| compound | system | theory | remark | result |
|---|---|---|---|---|
| a-InGaZnO4 cooled at a rate of 270 × 10¹² K/s | Ga atom (bonded to 4 O; 3.86 Å from the defect) at interstitial H (charge -1; as a hydroxyl; nearest metals Ga at 2.5 Å, Ga at 2.6 Å, Zn at 2.6 Å, Ga at 2.8 Å and Zn at 2.9 Å) | HSE06 on r²SCAN geometries | such values missed their lab check; a learned potential made the glass; it may ionize in a larger cell; metals trap two of the electrons, and in HSE06 such forms are almost never as stable as charge +1 | C_Q(⁷¹Ga) 19.1 MHz |
| a-InGaZnO (In:Ga:Zn = 1:4:1) | Ga atom (bonded to 4 O; 3.66 Å from the defect) at an O vacancy (charge 0; the missing O was bonded to 1 In and 1 Ga; nearest metals Ga at 1.6 Å, In at 1.7 Å, Ga at 2.8 Å, Zn at 3.0 Å and Ga at 3.7 Å) | r2SCAN | such values missed their lab check; a learned potential made the glass | C_Q(⁷¹Ga) -12.6 MHz; η (EFG) 0.39 |
| non-crystalline Ga2O3 | Ga atom (bonded to 4 O; 3.80 Å from the defect) at an O vacancy holding two H (charge +2; as one H on metal and a hydroxyl; the missing O was bonded to 3 Ga; nearest metals Ga at 1.8 Å, Ga at 1.9 Å, Ga at 2.2 Å, Ga at 2.8 Å and Ga at 2.9 Å) | HSE06 on r²SCAN geometries | such values missed their lab check; a learned potential made the glass | C_Q(⁷¹Ga) -17.2 MHz |
| amorphous InGaO_x (In/Ga = 1/5) | Ga atom (bonded to 4 O; 3.81 Å from the defect) at an O vacancy holding two H (charge 0; as two H on metals; the missing O was bonded to 3 Ga; nearest metals Ga at 2.0 Å, Ga at 2.0 Å, Ga at 2.5 Å, Ga at 3.2 Å and Ga at 3.6 Å) | r2SCAN | such values missed their lab check; a learned potential made the glass | C_Q(⁷¹Ga) 20.5 MHz; η (EFG) 0.06 |
| amorphous GaZnO_x (Ga/Zn = 5/1) | Ga atom (bonded to 4 O; 2.86 Å from the defect) at an O vacancy holding one H (charge -1; as H on metal; the missing O was bonded to 2 Ga and 1 Zn; nearest metals Ga at 1.2 Å, Ga at 1.8 Å, Zn at 2.5 Å, Ga at 3.3 Å and Ga at 3.3 Å) | HSE06 on r²SCAN geometries | such values missed their lab check; a learned potential made the glass; metals trap two of the electrons, and in HSE06 such forms are almost never as stable as charge +1 | C_Q(⁷¹Ga) 29.3 MHz |
| a-InGaZnO (In:Ga:Zn = 1:2:1) | Ga atom (bonded to 4 O; 3.18 Å from the defect) at an O vacancy holding two H (charge +2; as one H on metal and a hydroxyl; the missing O was bonded to 2 In, 1 Ga and 1 Zn; nearest metals Zn at 2.0 Å, Ga at 2.1 Å, In at 2.5 Å, In at 2.9 Å and Ga at 3.2 Å) | r2SCAN | such values missed their lab check; a learned potential made the glass | C_Q(⁷¹Ga) 14.5 MHz; η (EFG) 0.54 |
| a-InGaZnO (In:Ga:Zn = 2:1:1) | Ga atom (bonded to 4 O at 1.83 to 1.91 Å), defect-free, melt-quenched sample 6 | LAK on r²SCAN geometries | such values missed their lab check; a learned potential made the glass | C_Q(⁷¹Ga) -15.4 MHz |
| a-InGaZnO (In:Ga:Zn = 1:3:2) | Ga atom (bonded to 4 O; 3.65 Å from the defect) at interstitial H (charge -1; as a hydroxyl; nearest metals Ga at 2.4 Å, In at 2.7 Å, In at 2.8 Å, Ga at 3.1 Å and Zn at 3.4 Å) | HSE06 on r²SCAN geometries | such values missed their lab check; a learned potential made the glass; metals trap two of the electrons, and in HSE06 such forms are almost never as stable as charge +1 | C_Q(⁷¹Ga) 14.9 MHz |
| a-InGaZnO (In:Ga:Zn = 1:3:6) | Ga atom (bonded to 4 O; 3.47 Å from the defect) at interstitial H (charge -1; as H on metal; nearest metals Zn at 1.7 Å, In at 1.8 Å, In at 2.7 Å, Zn at 3.3 Å and In at 3.4 Å) | LAK on r²SCAN geometries | such values missed their lab check; a learned potential made the glass; usually not the lowest form at this charge | C_Q(⁷¹Ga) -14.4 MHz |
| amorphous InGaO_x (In/Ga = 1/1) | Ga atom (bonded to 6 O at 1.93 to 2.08 Å), defect-free, melt-quenched sample 1 | HSE06 on r²SCAN geometries | such values missed their lab check; a learned potential made the glass | C_Q(⁷¹Ga) -14.4 MHz |
| a-InGaZnO (In:Ga:Zn = 2:3:1) | Ga atom (bonded to 4 O at 1.84 to 1.86 Å), defect-free, melt-quenched sample 1 | LAK on r²SCAN geometries | such values missed their lab check; a learned potential made the glass | C_Q(⁷¹Ga) -7.5 MHz |